DFT results

According to LAK on r2SCAN geometries, an O atom (bonded to 1 In and 2 Ga; 3.69 Å from the defect) at an O vacancy holding one H (charge -1; as H on metal; the missing O was bonded to 1 In and 3 Ga; nearest metals Ga at 1.4 Å, Ga at 2.0 Å, Ga at 2.3 Å, In at 3.1 Å and Ga at 3.3 Å) in indium gallium oxide (amorphous, 1 In per 2 Ga) (remark: such values missed their lab check; a learned potential made the glass; metals trap two of the electrons, and in HSE06 such forms are almost never as stable as charge +1) has a ¹⁷O quadrupole coupling constant (C_Q) of 4.67 MHz.

According to r2SCAN meta-GGA, an O atom (bonded to 2 In and 2 Ga; to 1 In and 2 Ga without the defect; 3.18 Å from the defect) at an O vacancy (charge 0; the missing O was bonded to 3 In and 1 Ga; nearest metals Ga at 1.6 Å, In at 2.1 Å, In at 2.6 Å, In at 2.6 Å and Ga at 3.6 Å) in indium gallium oxide (amorphous, 1 In per 1 Ga) (remark: such values missed their lab check; a learned potential made the glass) has a ¹⁷O quadrupole coupling constant (C_Q) of -4.31 MHz and a η (EFG) of 0.67.